DFT results

Crystal  Space group  Theory  Result
Cs2EuBr4  I4/mmm  r²SCAN+rVV10  elongation of the equilibrium crystal habit 1; flatness of the Wulff polyhedron 1.28; percentage of total facet area from the dominant form in the equilibrium morphology 48 %; weighted surface energy of the Wulff shape 0.18 J/m²; E_f of a 5 nm nanoparticle -2.081 eV/atom; area fraction of {001} facets in the Wulff shape 41 %
EuNbF6  R-3m  r2SCAN  elongation of the equilibrium crystal habit 1; flatness of the Wulff polyhedron 1.06; weighted surface energy of the Wulff shape 0.26 J/m²; E_f of a 5 nm nanoparticle -3.527 eV/atom
UPS  P4/nmm  r2SCAN  elongation of the equilibrium crystal habit 1; flatness of the Wulff polyhedron 1.86; weighted surface energy of the Wulff shape 0.68 J/m²; E_f of a 5 nm nanoparticle -1.356 eV/atom
LaEuN2  R-3m  r2SCAN  elongation of the equilibrium crystal habit 1; flatness of the Wulff polyhedron 1; percentage of total facet area from the dominant form in the equilibrium morphology 100 %; weighted surface energy of the Wulff shape 0.64 J/m²; E_f of a 5 nm nanoparticle -1.172 eV/atom; sphericity of the equilibrium crystal shape 0.81